First-principles data

## Fr2PtF5 (P4/mmm)
mTASK results
remark: doubtful: the k-mesh, or the interpolation on it, may be too coarse
R at 589 nm: 57.98 %
index of refraction at 589 nm: 0.153
extinction coefficient at 589 nm: 0.358

## Nb2SSeTe2 (P3m1), ordered, space group P3m1, 31% unlike pairs
r²SCAN+D3(BJ) results
cell length a: 3.536 Å
c: 13.29 Å
volumetric mass density: 6.371 g/cc
nearest-neighbor distance averaged over all atoms: 2.621 Å

## Mn3NP (Cmcm)
DFT (PBEsol) results
D(E) averaged from about 0.2 eV below to about 0.2 eV above EF: 0.611 states/eV per atom
DOS spin polarization near EF: -45.36 %
Hill-averaged shear modulus GH: 113.6 GPa
VRH Young's modulus: 296.5 GPa
largest atomic spin magnetic moment: 1.886 μB
Voigt-Reuss-Hill Poisson ratio ν_VRH: 0.306

## Na2UF8 (I4/mmm)
DD-r²SCANH results
theoretical Eg^dir: 8.287 eV